Simulation summary

At the r2SCAN level, LaPt2Al (space group Pnma) shows an aluminum 3p occupation number per atom of 2.0 and an occupied Al 3p band centre relative to EF of -3.72 eV. At the r2SCAN+U level, CuPdF4 (space group P21/c) shows a copper 3d occupation number per atom of 9.1, a centroid of the occupied Cu 3d PDOS (E_VBM = 0) of -4.39 eV, a palladium 4d occupation number per atom of 8.4, a centroid of the occupied Pd 4d PDOS (E_VBM = 0) of -1.47 eV, a fluorine 2p occupation number per atom of 5.6 and a centroid of the occupied F 2p PDOS (E_VBM = 0) of -4.95 eV. At the r2SCAN level, PtCuZnAl (space group F-43m) shows a platinum 5d occupation number per atom of 9.2, an occupied Pt 5d band centre relative to EF of -4.15 eV, a copper 3d occupation number per atom of 9.8, an occupied Cu 3d band centre relative to EF of -3.56 eV, a zinc 3d occupation number per atom of 10 and an occupied Zn 3d band centre relative to EF of -7.86 eV. At the r2SCAN level, IrGe2 (space group Pnnm) shows an iridium 5d occupation number per atom of 8.0, an occupied Ir 5d band centre relative to EF of -3.03 eV, a germanium 4s occupation number per atom of 1.5, an occupied Ge 4s band centre relative to EF of -8.44 eV, a germanium 4p occupation number per atom of 2.5 and an occupied Ge 4p band centre relative to EF of -3.61 eV. At the r2SCAN+U level, CoGaAlO4 (space group P4122) shows a cobalt 3d occupation number per atom of 7.2, a centroid of the occupied Co 3d PDOS (E_VBM = 0) of -2.39 eV, a gallium 4s occupation number per atom of 0.5, a centroid of the occupied Ga 4s PDOS (E_VBM = 0) of -6.86 eV, a gallium 4p occupation number per atom of 0.7 and a centroid of the occupied Ga 4p PDOS (E_VBM = 0) of -4.97 eV. At the r2SCAN+rVV10 level, Ta2WTe6 (space group C2/m) shows a tantalum 5d occupation number per atom of 4.1, an occupied Ta 5d band centre relative to EF of -2.74 eV, a tungsten 5d occupation number per atom of 5.2, an occupied W 5d band centre relative to EF of -2.49 eV, a tellurium 5s occupation number per atom of 1.8 and an occupied Te 5s band centre relative to EF of -11.55 eV. According to r2SCAN, BaSi2P2 (space group P42mc) has a barium 5p occupation number per atom of 6.0, a centroid of the occupied Ba 5p PDOS (E_VBM = 0) of -13.49 eV, a silicon 3p occupation number per atom of 2.6, a phosphorus 3p occupation number per atom of 4.2 and a centroid of the occupied P 3p PDOS (E_VBM = 0) of -2.61 eV. According to r2SCAN, La8RuAu2C (space group P-1) has a lanthanum 5d occupation number per atom of 2.1, an occupied La 5d band centre relative to EF of -1.51 eV, a lanthanum 4f occupation number per atom of 0.2, an occupied La 4f band centre relative to EF of -1.45 eV, a ruthenium 4d occupation number per atom of 7.4 and an occupied Ru 4d band centre relative to EF of -2.30 eV. At the r2SCAN+rVV10 level, C6H2O2Br4 (space group P21/c) shows a bromine 4p occupation number per atom of 5.0 and a centroid of the occupied Br 4p PDOS (E_VBM = 0) of -3.01 eV. At the r2SCAN+U level, Cr2Ti3Sb(PO4)6 (space group P1) shows an antimony 5p occupation number per atom of 1.3, a centroid of the occupied Sb 5p PDOS (E_VBM = 0) of -6.67 eV, a phosphorus 3p occupation number per atom of 1.0, a centroid of the occupied P 3p PDOS (E_VBM = 0) of -7.44 eV, an oxygen 2p occupation number per atom of 5.0 and a centroid of the occupied O 2p PDOS (E_VBM = 0) of -5.21 eV. According to r2SCAN, Nb2VRu9 (space group P4/mmm) has a niobium 4d occupation number per atom of 4.1, an occupied Nb 4d band centre relative to EF of -2.86 eV, a vanadium 3d occupation number per atom of 3.8, an occupied V 3d band centre relative to EF of -2.07 eV, a ruthenium 4d occupation number per atom of 7.2 and an occupied Ru 4d band centre relative to EF of -2.74 eV. At the r2SCAN level, Sr2AgAu4Ge3 (space group P-4m2) shows a silver 4d occupation number per atom of 9.9, an occupied Ag 4d band centre relative to EF of -4.78 eV, a gold 5d occupation number per atom of 9.7, an occupied Au 5d band centre relative to EF of -4.97 eV, a germanium 4s occupation number per atom of 1.7 and an occupied Ge 4s band centre relative to EF of -8.57 eV. At the r2SCAN level, Ca3Cu2Zn2Si4 (space group Immm) shows a copper 3d occupation number per atom of 9.7, an occupied Cu 3d band centre relative to EF of -3.43 eV, a zinc 3d occupation number per atom of 9.9, an occupied Zn 3d band centre relative to EF of -7.63 eV, a silicon 3p occupation number per atom of 3.8 and an occupied Si 3p band centre relative to EF of -2.70 eV. At the r2SCAN+rVV10 level, Cs3AcU2S9 (space group P-3m1) shows a cesium 5p occupation number per atom of 6.0, a centroid of the occupied Cs 5p PDOS (E_VBM = 0) of -7.46 eV, an actinium 6d occupation number per atom of 1.9, an actinium 5f occupation number per atom of 0.5, a centroid of the occupied Ac 5f PDOS (E_VBM = 0) of -2.53 eV and a uranium 6d occupation number per atom of 2.9. At the r2SCAN+rVV10 level, RbTl(SeH)2 (space group I4/m) shows a rubidium 4p occupation number per atom of 6.0, a centroid of the occupied Rb 4p PDOS (E_VBM = 0) of -10.52 eV, a thallium 6s occupation number per atom of 1.9, a centroid of the occupied Tl 6s PDOS (E_VBM = 0) of -4.41 eV, a thallium 6p occupation number per atom of 1.0 and a hydrogen 1s occupation number per atom of 0.6. At the r2SCAN level, Hf2IrAu3 (space group P4mm) shows a hafnium 5d occupation number per atom of 3.0, an occupied Hf 5d band centre relative to EF of -3.28 eV, an iridium 5d occupation number per atom of 8.1, an occupied Ir 5d band centre relative to EF of -2.51 eV, a gold 5d occupation number per atom of 9.5 and an occupied Au 5d band centre relative to EF of -5.44 eV.